First-principles data

Crystal  Symmetry  Theory  Remark  Result  measured
Rh₃VS₄  P4̄3m  DFT-r2SCAN  -  mass per unit volume 4.97 g/cm3  -
Ba₃SrNb₂O₉  P3̄m1  DFT-r2SCAN  -  electron mass m* in the basal (ab) plane 0.98 mₑ; electron effective mass along the c axis 1.1 mₑ  -
Mg₂Pd₃In  P3̄m1  DFT-r2SCAN  -  interband contribution to ε2 at 3 eV 6.0; interband contribution to ε2 at 5 eV 5.1  -
YCo₂RuC  P4/mmm  DFT-r2SCAN  -  interband contribution to ε2 at 0.5 eV 32; interband contribution to ε2 at 0.75 eV 23; interband contribution to ε2 at 1 eV 23; interband contribution to ε2 at 1.25 eV 25; interband contribution to ε2 at 1.5 eV 24; interband contribution to ε2 at 2 eV 21  -
Ir  P4₂/mnm  DFT-r2SCAN  -  interband contribution to ε2 at 0.5 eV 84; interband contribution to ε2 at 0.75 eV 81; interband contribution to ε2 at 1 eV 100; interband contribution to ε2 at 1.25 eV 86; interband contribution to ε2 at 1.5 eV 67; interband contribution to ε2 at 2 eV 45  -
PdAu2Ga4  C2/m  DFT-r2SCAN  -  formation enthalpy -0.28 eV per atom  -
C₁₉H₁₃Br₂N₃O₂  C2/c  r2SCAN+rVV10  -  nitrogen 2p occupation number per atom 3.6; nitrogen 2p band centre (filled states only, valence band top at zero) -5.45 eV; bromine 4p occupation number per atom 5.1; bromine 4p band centre (filled states only, valence band top at zero) -2.53 eV  -
Sc₂RuIrGa₄  Amm2  DFT-r2SCAN  -  electronic DOS at the Fermi energy 0.60 per eV per atom  -
KNaFeO₃  C2/c  r2SCAN+U  -  energy above the convex hull 0.0 meV atom⁻¹; mass per unit volume 3.40 g/cm3  -
Zr5Fe2  C2/c  DFT-r2SCAN  -  zirconium 4d occupation number per atom 3.1; centre of gravity of the occupied Zr 4d states with respect to the Fermi energy -1.79 eV; iron 3d occupation number per atom 6.9; centre of gravity of the occupied Fe 3d states with respect to the Fermi energy -1.86 eV  -
C₆H₁₂K₂MnN₈O₁₆  P1̄  r2SCAN+U+rVV10  -  B/G 2.49; vl 4.60 km/s; shear sound velocity 2.35 km/s; vm 2.64 km/s; T_Debye 361 K; minimum lattice thermal conductivity 1.1 W m-1 K-1  -
low-temperature monoclinic BaBiO3  P21/c  r2SCAN shifted to the HSE06 gap  -  refractive index in the long-wavelength limit 2.71; high-frequency dielectric constant 7.35; RI at 589 nm 1.91; optical birefringence (λ → ∞) 0.086; birefringence Δn at 589 nm 0.173; E_onset (direct absorption, α = 1/μm) 1.79 eV  BaBiO3 (C2/m): electronic permittivity 5.7
VIr  Cmcm  DFT-r2SCAN  -  volume-normalized absorption cross section of a small nanosphere in water (400–700 nm) 6.2 μm²/μm³; volume-normalized absorption cross section of a small nanosphere in water (700–1350 nm) 2.0 μm²/μm³  -
CsMgNpF₆  Imma  r2SCAN+U  -  cesium 5p occupation number per atom 5.9; cesium 5p band centre (filled states only, valence band top at zero) -8.27 eV; neptunium 6d occupation number per atom 0.9; neptunium 6d band centre (filled states only, valence band top at zero) -6.23 eV; neptunium 5f occupation number per atom 4.2; neptunium 5f band centre (filled states only, valence band top at zero) -0.20 eV  -
Ba₈Au₂P  C2/m  DFT-r2SCAN  -  formation enthalpy -0.55 eV per atom  -
Pd₁₄AgSn  P4/mmm  DFT-r2SCAN  -  unscreened Drude plasma energy 4.38 eV; minimum unscreened plasma energy over polarizations 3.94 eV; plasmonic quality factor −ε1/ε2 at 633 nm 0.72; solar-weighted absorptance of an optically thick sample 29 %; daylight transmittance of a 10 nm film 25 %; width of the hyperbolic frequency range 0.00 eV  -
Sr₂AgZnF₈  P1̄  DFT-HSE06  -  calculated VBM–CBM gap 3.06 eV  -
Cu₁₀MgO₂(PO₄)₆  P1̄  DFT-r2SCAN  -  energy above the convex hull 38 meV atom⁻¹; atomization energy per atom 4.80 eV per atom; mass per unit volume 4.25 g/cm3  -
Cs2AgNdI6  P-3m1  r2SCAN+rVV10  -  splitting of the top two valence bands 0.00 eV  -
Sr₅Ni₂Bi  I4/mcm  DFT-r2SCAN  -  C11 47.0 GPa; C12 20.3 GPa; C13 21.7 GPa; C33 35.6 GPa; C44 18.5 GPa; C66 12.0 GPa  -
Ag₂FeGeSe₄  Pmn2₁  DFT-r2SCAN  -  density-of-states mass of conduction electrons 0.41 mₑ; conduction band effective density of states Nc at room temperature 6.7e+18 per cm³; energy separation to the next conduction band of the same spin 0.25 eV; effective mass (holes) 2.8 mₑ; hole density-of-states effective mass 5.0 mₑ; 300 K effective density of valence-band states NV 2.8e+20 per cm³  -
Nd(OH)2Cl  P21/m  DFT-r2SCAN  -  B/G 1.95; vl 4.65 km/s; shear sound velocity 2.57 km/s; vm 2.86 km/s; T_Debye 365 K; minimum lattice thermal conductivity 1.0 W m-1 K-1  -
BaEuF₅  C2/c  DFT-r2SCAN  -  density-of-states mass of conduction electrons 31 mₑ; conduction band effective density of states Nc at room temperature 4.4e+21 per cm³; energy separation to the next conduction band of the same spin 3.74 eV; hole density-of-states effective mass 41 mₑ; 300 K effective density of valence-band states NV 6.7e+21 per cm³; ΔE to next VB (same spin) 0.02 eV  -
Sr₃Ir₂Ga₃  Cmcm  DFT-r2SCAN  -  unscreened Drude plasma energy 2.70 eV; minimum unscreened plasma energy over polarizations 1.49 eV; lowest volume plasmon energy Ep 12.08 eV; plasmonic quality factor −ε1/ε2 at 633 nm 0.02; solar-weighted absorptance of an optically thick sample 44 %; daylight transmittance of a 10 nm film 31 %  -
SrCaYBiO6  P-4n2  DFT-r2SCAN  -  distance between the nearest bismuth and oxygen atoms 2.08 angstrom; distance between the nearest yttrium and oxygen atoms 2.18 angstrom; distance between the nearest calcium and oxygen atoms 2.49 angstrom; distance between the nearest strontium and oxygen atoms 2.66 angstrom  -
Cs₂Na₂BaF₇  C2/m  DFT-r2SCAN  -  net spin moment 0.08 Bohr magnetons per atom  -
RbNbBr₃Cl₃  R3m  r2SCAN+rVV10  -  average electron effective mass 1.80 mₑ  -
LaY₅In₃  P6₃/mcm  DFT-r2SCAN  -  orbital-resolved DOS at EF for La 5d (eV⁻¹ per La atom) 0.78; orbital-resolved DOS at EF for La 4f (eV⁻¹ per La atom) 0.11; orbital-resolved DOS at EF for Y 4d (eV⁻¹ per Y atom) 0.97; orbital-resolved DOS at EF for In 5s (eV⁻¹ per In atom) 0.014; orbital-resolved DOS at EF for In 5p (eV⁻¹ per In atom) 0.24  -
Sc₄ZrIn₃  I4/mmm  DFT-r2SCAN  -  ε′(633 nm) -0.68; imaginary permittivity ε″ at 633 nm 19  -
NbAu₄  I4/mmm  DFT-r2SCAN  metallic, and in good metals electrons carry most of the heat  B/G 5.45; vl 3.47 km/s; shear sound velocity 1.33 km/s; vm 1.51 km/s; T_Debye 173 K; minimum lattice thermal conductivity 0.51 W m-1 K-1  -
CsAgAl₂Br₈  P3̄  r2SCAN+rVV10  -  bromine 4p band centre (filled states only, valence band top at zero) -2.00 eV  -
Ta₂CoRh  P4/mmm  DFT-r2SCAN  -  unsigned on-site spin magnetic moment (Co, w/ SOC) 1.48 μ_B; unsigned on-site spin magnetic moment (Rh, w/ SOC) 0.25 μ_B  -